{"compound": "RuSi", "space_group": "Pm-3m, #221", "system": "vacancy-assisted indium migration, Ru-site substitutional–vacancy pair, vacancy also on the Ru site", "method": "RPBE on r2SCAN geometries", "remark": "the same calculation in r2SCAN missed its lab check; may not be converged with the cell's size", "extrinsic diffusion activation energy (fixed vacancy concentration) [eV]": 2.74}
{"compound": "monoclinic HfO₂", "system": "V_O-Sc_Hf complex, 3-fold Hf-coordinated O site, mean distance 2.08 Å, total magnetic moment 1 μB for q = 0 and 0 μB for q = -1, metastable configuration for q = -1", "method": "DD-r2SCAN", "remark": "such values missed their lab check", "ΔE_rel at q = 0, initial geometry q = -1 [eV]": 1.03, "Huang–Rhys factor on the q = 0 potential energy surface, starting from the q = -1 structure": 28, "energy of the effective phonon mode at charge 0, 1D configuration coordinate for the 0/-1 transition [meV]": 30, "ΔE_rel at q = -1, initial geometry q = 0 [eV]": 0.96, "Huang–Rhys factor on the q = -1 potential energy surface, starting from the q = 0 structure": 27, "energy of the effective phonon mode at charge -1, 1D configuration coordinate for the 0/-1 transition [meV]": 29}